Crystal; Theory; Equilibrium interfacial distance d0 [Å]
Ta(110) on an Al2O3(100) (β-gallia structure) substrate; r²SCAN+rVV10; 2.43
Ag(111) on a ZnO(11−20) (wurtzite structure) substrate; r²SCAN+rVV10; 2.26
Au(111) on a TiO2-terminated SrTiO3(001) (cubic perovskite structure) substrate; r²SCAN+rVV10; 2.54
K(110) on an Al-terminated LiAlO2(101) (γ-LiAlO2 structure) substrate; r²SCAN+rVV10; 1.04
Ni(001) on a Ga2O3(0001) (corundum structure) substrate; r²SCAN+rVV10; 1.73
Ta(110) on a Sr-terminated SrZrO3(101) (orthorhombic perovskite structure) substrate; r²SCAN+rVV10; 2.42
CuPd(110) on an Al2O3(11−20) (corundum structure) substrate; r²SCAN+rVV10; 1.75
Mg(0001) on LaOCl(001) (matlockite structure); r²SCAN+rVV10; 3.04
Sb(0001) on TiO2(110) (brookite structure); r²SCAN+rVV10; 2.50
Ba(110) on a LaScO3(100) (orthorhombic perovskite structure) substrate; r²SCAN+rVV10; 2.46
Sn(100) on an AlF3(11−20) (rhombohedral trifluoride structure) substrate; r²SCAN+rVV10; 2.60
Cu(001) on a Sr-terminated SrSnO3(010) (orthorhombic perovskite structure) substrate; r²SCAN+rVV10; 2.33